Simulation summary

compound & case & theory & remark & result \\
\hline
gas-phase ion-pair formation e⁻ + SeH(NMe2) → Se(NMe2)⁺ + H⁻ + e⁻ & - & B2GP-PLYP-D3(BJ)//ωB97X-D3(BJ) & not checked against measurements & thermochemical threshold energy at 0 K 9.75 eV \\
copper at a Σ5 coincidence-site-lattice symmetric tilt boundary in fcc Rh, (210) plane and [001] tilt axis & Rh-site substitution, solute areal density 1.24 nm⁻² & r2SCAN + Landauer transport & this method missed its lab check on pure metals' clean boundaries; may not be converged & specific resistance added to the clean boundary's 0.045 fΩ m²; specific resistance 0.354 fΩ m²; mean electron reflection probability 45.5 %; Landauer conductance per area 1.284 ×10¹⁵ S/m² \\
the gas-phase dissociative ionization e⁻ + ZrHCl2 → ZrCl2⁺ + H + 2 e⁻ & - & ωB97M-V//ωB97X-D3(BJ) & not checked against measurements & thermochemical threshold energy at 0 K 10.32 eV \\
an O vacancy near the interface of Al2O3 on GaN(0001) & 1.1 Å into the amorphous Al2O3 from interface 1, the Ga face, (0001), of GaN against Al2O3, at a site bonded to 2 Al + 1 Ga & HISS & one site in one model; includes a wider rearrangement of the stack; a lower structure may be missing; the same calculation in HSE06 missed its lab check & transition level above valence band of GaN (+2/0) 3.02 eV \\
clean, stepped (001) surface of silicon (2×1, SB steps, rebonded edge) & reaction NH3(g) → NH2* + H* (dissociative adsorption) at two neighbouring rebonded atoms at a step's foot (bare Si and bare Si), 4.73 nm² surface cell & RPBE//r2SCAN+rVV10 & r2SCAN+rVV10 missed its lab check on barriers; its electronic state is in doubt; other bonds change too; the steps were kept buckled, though a level form with spins is lower in some methods & activation barrier (from the adsorbed state) 0.74 eV; transition-state energy (relative to the separated reactants) -0.41 eV; reverse barrier 1.49 eV \\
surface reaction CH₂CCCHCHC_ads → CHCCCHCHC_ads + H_ads on single-crystal Ir(211) & - & optB88-vdW//rev-vdW-DF2 & not checked against measurements & reaction energy (each species adsorbed separately) -0.34 eV \\
a-InGaZnO₄ & Zn atom (bonded to 4 O; 3.67 Å from the defect) at interstitial H (charge -1; as H on metal; nearest metals Zn at 1.7 Å, Ga at 1.7 Å, Zn at 2.7 Å, Ga at 3.2 Å and Ga at 3.2 Å) & HSE06 on r2SCAN geometries & such values missed their lab check; a learned potential made the glass; usually not the lowest form at this charge & quadrupole coupling C_Q of ⁶⁷Zn 35.2 MHz \\
adsorbed Mo(CO)₆ on clean Cu₂O(111) & 0.81 intact molecules per nm² & r2SCAN+rVV10 & not checked against measurements; partly dissociated, with a bond stretched by over 18%; a bond of the surface opens & adsorption energy (negative if bound) -1.41 eV \\